First-principles data

transition-state theory on optB88-vdW//r2SCAN+rVV10 (no better than guessing on published processes) predicts that the initial uptake of HfI4 after the inhibitor butanal (100 Pa; a layer with a one-molecule gap in each cell wherever it stays) on bare W(110) versus amorphous Si3N4 with 4.3 NH2 and 4.3 NH per nm² (precursor at 10 Pa) (remark: r2SCAN+rVV10 missed its lab check on sticking probabilities; first steps on ideal surfaces, not a film's selectivity; one patch of a glass that a learned potential made; the slab has a lower form; this approach missed its lab check on selectivity; uptake on Si3N4 may be too high; uptake on W(110) may be too low) has a log10 of the relative uptake rate on W(110) versus Si3N4 at 150 °C of 0.0.